Within PBEsol+SOC, full-Heusler HfCo2Ga is found to have a density of states within about 0.4 eV of the Fermi level of 0.581 states/eV per atom, a largest spin moment on one atom of 0.528 μB and a largest orbital moment on one atom, in size of 0.015 μB.

Within r2SCAN meta-GGA, stannite Cu2ZnGeTe4 (+0.5% biaxial strain in the (110) plane) is found to have a lattice constant a of 6.030 Å, a lattice constant c of 12.04 Å, a density of 5.881 g/cm³, a mean distance to the nearest neighbour of 2.584 Å, a shortest distance from Te to its first shell of neighbours of 2.558 Å and a longest distance from Te to its first shell of neighbours of 2.676 Å. Experimentally, unstrained Cu2ZnGeTe4 (I-42m) has a = 5.954 Å (reported as stannite, Cu/Zn disorder likely, X-ray diffraction). Experimentally, unstrained Cu2ZnGeTe4 (stannite, I-42m) has a density of 6.067 g/cm³ (300 K, X-ray).

Within r2SCAN meta-GGA, Ca1 O7 Pr2 Sc2 (I4/mmm) (remark: doubtful: it includes the strain energy of another functional's geometry) is found to have an energy of formation of -3.6 eV per atom.

Within r²SCANh, K2PbCl4 (C2/m) (+1.6% biaxial strain in the (001) plane) is found to have a calculated band gap of 4.3 eV.